Simulation summary

compound, symmetry, case, expt., functional, remark, highest optical phonon frequency at Γ [1/cm]
rutile GeO2, P42/mnm, -, "highest zone-centre phonon 870 cm⁻¹ (rutile, single crystal, B2g, Raman)", MACE-MPA-0 (machine-learned potential), without LO-TO splitting, 775
Sb2Se2Te, R-3m, biaxially strained by -1% in the (0001) plane, -, r2SCAN+rVV10, without LO-TO splitting, 201